Calculated properties

MACE-MPA-0 (machine-learned potential) run on Ca2Mg2Ag3AuZn2 [C2] finished: highest zone-centre vibration of the computed cell = 210.2 cm⁻¹, energy of mixing from CaMgAu2Zn and CaMgAg2Zn in the I-4m2 structure = -4.786 meV/atom
SG4 run on SrAs2O6 [P-31m] finished: highest zone-centre vibration of the computed cell = 727.6 cm⁻¹
HSE06 run on tetragonal TiHfN2S [I4mm] finished: highest zone-centre vibration of the computed cell = 852.5 cm⁻¹
r²SCAN run on BaSbO2Cl [Cmcm] finished: highest zone-centre vibration of the computed cell = 595.4 cm⁻¹
LDA run on trigonal PbClBr [P3m1] finished: highest zone-centre vibration of the computed cell = 173.2 cm⁻¹
HSE06+D3 run on triclinic ZnBeI3Br [P1] finished: highest zone-centre vibration of the computed cell = 475.6 cm⁻¹, energy of mixing from BeZnI4 and BeZnBr4 in the I222 structure = 2.751 meV/atom
r²SCAN+D3(BJ) run on triclinic Tl2H2TeSe [P-1] finished: highest zone-centre vibration of the computed cell = 4342 cm⁻¹, energy of mixing from TlHSe and TlHTe in the P-1 structure = 4.642 meV/atom
PET-OMat-S (machine-learned potential) run on monoclinic PdCo2Fe3 [P2/m] finished: highest zone-centre vibration of the computed cell = 278.7 cm⁻¹
SevenNet-0 (machine-learned potential) run on monoclinic NbTaSnS6 [Cm] finished: highest zone-centre vibration of the computed cell = 410.1 cm⁻¹
PET-MAD-S 1.6 (machine-learned potential) run on FrPtCl5F [Cm] (remark: doubtful) finished: highest zone-centre vibration of the computed cell = 514.4 cm⁻¹
LDA run on Ba2CN2Cl2 [C2/m] finished: highest zone-centre vibration of the computed cell = 2053 cm⁻¹
SevenNet-l3i5 (machine-learned potential) run on LiAg2SO4F [P-42m] finished: highest zone-centre vibration of the computed cell = 987.2 cm⁻¹
PET-OMat-S (machine-learned potential) run on monoclinic CuFe3Co [P2/m] finished: highest zone-centre vibration of the computed cell = 296.0 cm⁻¹, energy of mixing from CoCu4 and CoFe4 in the R-3m structure = 18.23 meV/atom
r²SCAN+D4 run on KNa2H3F6 [C2/m] finished: highest zone-centre vibration of the computed cell = 1451 cm⁻¹, energy of mixing from KHF2 and NaHF2 in the R-3m structure = 5.641 meV/atom
r²SCAN run on α-NaN3 finished: highest zone-centre vibration of the computed cell = 2190 cm⁻¹
r²SCAN run on rhombohedral BiTi2NaO6 [R3] finished: highest zone-centre vibration of the computed cell = 816.5 cm⁻¹
LDA run on RhPI2 [P3m1] finished: highest zone-centre vibration of the computed cell = 441.5 cm⁻¹
HSE06 run on monoclinic PbSnCs2Sb2 [Pm] finished: highest zone-centre vibration of the computed cell = 158.5 cm⁻¹, energy of mixing from CsSnSb and CsPbSb in the P3m1 structure = 1.065 meV/atom
rVV10 run on tetragonal Ba2IBr3 [P-4m2] finished: highest zone-centre vibration of the computed cell = 112.3 cm⁻¹, energy of mixing from BaI2 and BaBr2 in the Fm-3m structure = 18.57 meV/atom
PET-OMat-S (machine-learned potential) run on orthorhombic NiPtRuW [Pmmm] finished: highest zone-centre vibration of the computed cell = 212.5 cm⁻¹, energy of mixing from WRu2Ni and WPt2Ni in the P4/mmm structure = -58.99 meV/atom
PBEsol run on MnS [I-4m2] finished: highest zone-centre vibration of the computed cell = 323.2 cm⁻¹, largest spin moment on one atom = 3.754 μB [experiment: MnS (α, Fm-3m): ordered moment 5 μB (for Mn, 4.2 K)]
r²SCAN run on triclinic GaLuRb2Br5Cl [P1] finished: highest zone-centre vibration of the computed cell = 237.4 cm⁻¹
PBEsol run on orthorhombic TiPbO3 [Imma] (remark: doubtful) finished: highest zone-centre vibration of the computed cell = 758.4 cm⁻¹
r²SCAN+D3(BJ) run on Po3TeCl4 [Cm] finished: highest zone-centre vibration of the computed cell = 263.4 cm⁻¹, energy of mixing from PoCl and TeCl in the C2/m structure = -4.112 meV/atom
HSE06+D3 run on triclinic Sc2BrCl5 [P1] finished: highest zone-centre vibration of the computed cell = 355.0 cm⁻¹, energy of mixing from ScBr3 and ScCl3 in the R-3 structure = 1.754 meV/atom
PET-OMat-S (machine-learned potential) run on Ti4Zr4BiSb3 [Amm2] finished: highest zone-centre vibration of the computed cell = 239.6 cm⁻¹
HSE06 run on InGaAlSb3 [Cc] finished: highest zone-centre vibration of the computed cell = 314.9 cm⁻¹
r²SCAN run on SeO3 [Pnna] finished: highest zone-centre vibration of the computed cell = 765.7 cm⁻¹
r²SCAN run on triclinic In2Zn2Ag2Se5S [P1] finished: highest zone-centre vibration of the computed cell = 299.9 cm⁻¹, energy of mixing from AgZnInS3 and AgZnInSe3 in the Cm structure = 3.511 meV/atom
SOGGA run on chalcopyrite AgInS2 [I-42d] finished: highest zone-centre vibration of the computed cell = 315.0 cm⁻¹
HSE06 run on Al4CSO3 [Cmc21] finished: highest zone-centre vibration of the computed cell = 853.6 cm⁻¹, energy of mixing from Al4CO4 and Al4CS4 in the Cmc21 structure = -23.87 meV/atom
LDA run on cubic RuFe3Si4 [Im-3m] finished: highest zone-centre vibration of the computed cell = 425.6 cm⁻¹, energy of mixing from FeSi and RuSi in the Pm-3m structure = 62.42 meV/atom